{"compound": "Nb2WO8", "space_group": "Pmn21", "method": "HSE", "theoretical bandgap energy [eV]": 3.45}
{"compound": "Li7Nb9O18", "space_group": "Cm", "method": "r²SCAN", "theoretical bandgap energy [eV]": 0.00}
{"compound": "Na3Ga3As4O12", "space_group": "F-43c", "method": "HSE", "theoretical bandgap energy [eV]": 5.32}
{"compound": "Cd31TcTe24Se8", "space_group": "Cmm2", "method": "r²SCAN+rVV10", "theoretical bandgap energy [eV]": 0.79}
{"compound": "LiAl5As4Se2", "space_group": "Pmc21", "method": "G0W0 with spin-orbit coupling", "theoretical bandgap energy [eV]": 2.97}
{"compound": "Cu3Sc2GaO6", "space_group": "P63/mcm", "method": "HSE", "theoretical bandgap energy [eV]": 3.47}
{"compound": "ordered Ga0.25Al0.75P", "space_group": "Pmn21", "method": "r²SCAN", "theoretical bandgap energy [eV]": 1.89}
{"compound": "CsK2LiBaMg3F12", "space_group": "Cmcm", "method": "r²SCAN+rVV10", "theoretical bandgap energy [eV]": 5.96}
{"compound": "Li2CaZrF8", "space_group": "P-1", "method": "HSE", "theoretical bandgap energy [eV]": 7.54}
{"compound": "Zn3BeTe4", "space_group": "P63mc", "method": "HSE06 with spin-orbit coupling", "theoretical bandgap energy [eV]": 2.31}
{"compound": "Cr5S9", "space_group": "R-3m", "method": "HSE", "theoretical bandgap energy [eV]": 0.00}
{"compound": "ordered CsIn0.5Ga0.5Te0.5S1.5", "space_group": "Cm", "method": "evGW0", "theoretical bandgap energy [eV]": 4.27}